Computed values

Formula	Symmetry	Case	Functional	Remark	Magnetic moment per atom [μ_B/atom]
Cr2Rh2C	R-3m, no. 166	(10-11) surface, t_film = 4.7 Å	r²SCAN	doubtful	0.19
ScMnGe	Pnma, no. 62	-	r²SCAN	not the ground state	1.20
vanadium(II) oxide	-	thin film exposing the (11-20) face, with a thickness of about 9 Å	rMS-RPBEl	doubtful: the cells may be in different spin or electronic states, so their differences needn't come from the stated change	0.10
FeCo4Ge	-	thin film exposing the (100) face, ~15 Å thick, indexed on the ordered crystal's axes, outermost Co replaced by Ni	PBEsol	-	1.12
Mn2TiS4	C2/m, no. 12	(010) surface, t_film = 6.6 Å	r²SCAN	-	1.43
ScURe4	P63mc, no. 186	-	HSE06	-	0.27
Ti2Co3Ga	P-3m1	(10-10) surface, 3.5 Å film	WC	-	0.14
WCo2Pt	I-4m2	-	HSE06	-	0.79
monoclinic iron(III) arsenate	-	(010) surface, t_film = 12.2 Å	r²SCAN	not the ground state	0.83
Pt4NiAg	P4/mmm, no. 123	(110) surface, t_film = 7.8 Å	HSE06	-	0.35
Co3Pt4Ni2	-	thin film exposing the (100) face, ~8 Å thick, indexed on the ordered crystal's axes, outermost Pt replaced by Cu	PBEsol	-	0.89
Nb2CrFe3	P63/mmc	(10-10) surface, 8.3 Å film	r²SCAN	doubtful	0.88
Sc5FeZn4	P4/mmm, no. 123	(110) surface, t_film = 6.8 Å	HSE12	-	0.11
CoNiCu4	Cm, no. 8	(010) surface, t_film = 7.4 Å	HSE06	-	0.47
TaNbMnRu3	I4/mmm, no. 139	-	PBEsol+SOC	-	0.73
Cs4RuO4	I4/m	(100) surface, 8.5 Å film	r²SCAN+D3(BJ)	not the ground state	0.22
Fe2Co5Si	Pbam	(100) surface, 9.6 Å film	r²SCAN	-	1.77
BaVAs2O8	C2/m	(100) surface, 8.2 Å film	vdW-DF2	-	0.08
BaRhBiO6	P312, no. 149	-	PBEsol	-	0.22
Fe2Co3Ni2	-	thin film exposing the (100) face, ~8 Å thick, indexed on the ordered crystal's axes, outermost Fe replaced by Ru	r²SCAN	-	1.76
LaCrOSe2	C2/m, no. 12	(010) surface, t_film = 7.7 Å	PBEsol	-	0.70
Ir2Co2NiAl5	-	(110) film, about 8 Å thick ({101} on the underlying tetragonal axes), with Pt for the outermost Al	PBEsol	-	0.14
MnPd4CuNi3	Fmm2	-	PBEsol	-	0.70
CrPd3Cu3	P63/m, no. 176	(0001) surface, t_film = 4.4 Å	PBEsol	not the ground state	0.57